When monoclinic Na$_2$Cr$_2$SnSe$_6$ [C2/m, #12] is calculated with r2SCAN, the hole mass (along b) is 0.63 m_e, the hole mass (along a) is 0.76 m_e and the hole mass (normal to the ab plane) is 17 m_e.

We ran r2SCAN+rVV10 on orthorhombic CsCuZnS$_2$ [Cmme, #67] and found that its hole mass (along a) is 0.76 m_e, its hole mass (along b) is 3.2 m_e and its hole mass (along c) is 6.0 m_e.

When orthorhombic Ba$_3$CuSb$_2$O$_9$ [Cmc2$_1$, #36] is calculated with r2SCAN, the hole mass (along b) is 2.1 m_e and the hole mass (along a) is 7.6 m_e.

We ran r2SCAN on YPdF5 [P-1] and found that its hole mass (at 10° from the normal to the bc plane) is 6.5 m_e and its hole mass (at 16° from b) is 21 m_e.

We ran r2SCAN+U+rVV10 on monoclinic Co$_5$(TeO$_3$)$_4$Cl$_2$ [C2/c, #15] and found that its hole mass (along b) is 4.9 m_e and its hole mass (at 10° from the normal to the ab plane) is 21 m_e.

When monoclinic C$_{10}$H$_{12}$Cu$_2$N$_{10}$O$_2$ [P2$_1$/c, #14] is calculated with r2SCAN+rVV10, the hole mass (at 2° from c) is 11 m_e and the hole mass (along b) is 34 m_e.

When orthorhombic CeMgN$_2$ [Pnma, #62] is calculated with r2SCAN, the hole mass (along a) is 0.58 m_e, the hole mass (along b) is 5.5 m_e and the hole mass (along c) is 18 m_e.

When orthorhombic BaVOF$_5$ [Pbcm, #57] is calculated with r2SCAN, the hole mass (along c) is 4.0 m_e, the hole mass (along a) is 22 m_e and the hole mass (along b) is 26 m_e.

When orthorhombic Ba$_2$PbSi$_2$O$_6$(SO$_4$) [Pnma, #62] is calculated with r2SCAN, the hole mass (along b) is 1.2 m_e and the hole mass (along a) is 17 m_e.

We ran r2SCAN on KNaV2O6 [C2/c] and found that its hole mass (along a) is 7.7 m_e and its hole mass (along b) is 31 m_e.

When monoclinic Be(BH$_4$)$_2$ [C2/c, #15] is calculated with r2SCAN+rVV10, the hole mass (at 15° from a) is 2.1 m_e, the hole mass (at 15° from the normal to the ab plane) is 5.4 m_e and the hole mass (along b) is 5.6 m_e.

We ran r2SCAN on tetragonal Ag$_5$ZnF$_8$ [I-4, #82] and found that its hole mass (in the ab plane) is 2.8 m_e and its hole mass (along c) is 14 m_e.

When BaMnF6 [R-3] is calculated with r2SCAN+U, the hole mass (in the ab plane) is 5.2 m_e and the hole mass (along c) is 5.4 m_e.

We ran r2SCAN+U+rVV10 on triclinic BaCrSn$_2$F$_8$ [P-1, #2] and found that its hole mass (along b) is 2.8 m_e and its hole mass (at 17° from c) is 43 m_e.

When triclinic CaAuF$_6$ [P-1, #2] is calculated with r2SCAN, the hole mass (along [111]) is 0.90 m_e and the hole mass (at 10° from [11−1]) is 35 m_e.

We ran r2SCAN+rVV10 on triclinic Mg$_2$ScCl$_6$ [P-1, #2] and found that its hole mass (at 26° from [1−1−1]) is 5.4 m_e and its hole mass (at 15° from [11−1]) is 9.0 m_e.

When Li3AlBi2 [Ibam] is calculated with r2SCAN, the hole mass (along c) is 0.18 m_e, the hole mass (along a) is 0.33 m_e and the hole mass (along b) is 0.69 m_e.

When LiCrZrS4 [Imma] is calculated with r2SCAN, the hole mass (along a) is 1.8 m_e, the hole mass (along c) is 2.4 m_e and the hole mass (along b) is 3.1 m_e.

We ran r2SCAN on monoclinic AgSbSO$_2$F$_6$ [P2$_1$/c, #14] and found that its hole mass (along b) is 15 m_e, its hole mass (at 5° from a) is 21 m_e and its hole mass (at 5° from the normal to the ab plane) is 39 m_e.

When triclinic YAl$_6$Si$_{18}$O$_2$N$_{30}$ [P1, #1] is calculated with r2SCAN, the hole mass (at 11° from a) is 2.2 m_e and the hole mass (at 11° from the normal to the ac plane) is 3.6 m_e.

We ran r2SCAN+rVV10 on Sr4SbAsO [I4mm] and found that its hole mass (in the ab plane) is 0.35 m_e and its hole mass (along c) is 11 m_e.

We ran r2SCAN on tetragonal Na$_2$CaP$_4$O$_{12}$ [P4/nbm, #125] and found that its hole mass (in the ab plane) is 2.3 m_e and its hole mass (along c) is 1.7 m_e.

We ran r2SCAN on orthorhombic CsNaReH$_9$ [Pnma, #62] and found that its hole mass (along c) is 2.8 m_e, its hole mass (along b) is 3.4 m_e and its hole mass (along a) is 5.7 m_e.

We ran r2SCAN+rVV10 on monoclinic CsK$_2$BP$_2$ [C2/c, #15] and found that its hole mass (at 12° from a) is 0.81 m_e, its hole mass (along b) is 2.0 m_e and its hole mass (at 12° from the normal to the ab plane) is 2.8 m_e.

We ran r2SCAN on Sr3Si2B6O16 [P-1] and found that its hole mass (at 17° from [10−1]) is 4.7 m_e, its hole mass (at 16° from [101]) is 13 m_e and its hole mass (at 11° from the normal to the ac plane) is 20 m_e.

When triclinic C$_{12}$H$_9$Br$_3$N$_2$Zn [P-1, #2] is calculated with r2SCAN+rVV10, the hole mass (at 3° from a) is 3.1 m_e, the hole mass (at 15° from the normal to the ab plane) is 13 m_e and the hole mass (at 14° from the normal to the ac plane) is 48 m_e.

We ran r2SCAN on tetragonal InSbO$_4$ (indium antimonate) [I4$_1$md, #109] and found that its hole mass (in the ab plane) is 1.6 m_e and its hole mass (along c) is 2.6 m_e.

When triclinic Rb$_4$PtSi$_2$O$_7$ [P-1, #2] is calculated with r2SCAN, the hole mass (at 2° from [111]) is 4.5 m_e.

We ran r2SCAN+rVV10 on trigonal Bi1 Cl6 Na1 Sr1 [No. 163] and found that its hole mass (in the ab plane) is 15 m_e and its hole mass (along c) is 18 m_e.

When orthorhombic AgScUSe$_4$ [Imma, #74] is calculated with r2SCAN+rVV10, the hole mass (along b) is 0.81 m_e, the hole mass (along c) is 3.7 m_e and the hole mass (along a) is 7.2 m_e.

When YPO4·2H2O [C2/c] is calculated with r2SCAN+rVV10, the hole mass (at 15° from c) is 4.7 m_e, the hole mass (along b) is 9.1 m_e and the hole mass (at 15° from the normal to the bc plane) is 17 m_e.

We ran r2SCAN on trigonal CaTi(PO$_4$)$_2$ [P-3m1, #164] and found that its hole mass (in the ab plane) is 9.5 m_e and its hole mass (along c) is 4.4 m_e.